Formula & Symmetry & Case & Theory & DOS within ~0.2 eV of E_F [states/eV per atom] & avg. Fermi velocity v_F [10⁵ m/s] & Spin polarization P close to the Fermi level [%] & Largest on-site spin moment [Bohr magnetons] \\
\hline
MgMn & Pm-3m & lattice fixed to that of LiMg & AM05 & 0.840 & 4.501 & -57.07 & 3.854 \\